First-principles data

A surface Mo atom (bonded to 10 Mo, and to N of the adsorbate; level with the adsorbate-free surface's top heavy atom; one of 2 alike) beside reacted NF3 (split into N (on Mo) and 3 × F (on Mo)) on clean Mo(110) (at a coverage of 0.89/nm²) was studied in r2SCAN on r2SCAN+rVV10 geometries (remark: other products may be lower), where its Bader atomic charge q(Mo) in the electronic ground state equals 0.41 e, its Bader charge on core-ionised Mo, counting the hole's positive charge equals -0.04 e and its range of initial-state Mo 3d5/2 core-level shifts among like atoms (max − min) equals 0.06 eV.